Zr3Cu2Al7 [R-3m, rhombohedral] / r2SCAN meta-GGA / absorption of a small sphere in water (400 to 700 nm) 12 μm²/μm³ / absorption of a small sphere in water (700 to 1350 nm) 3.9 μm²/μm³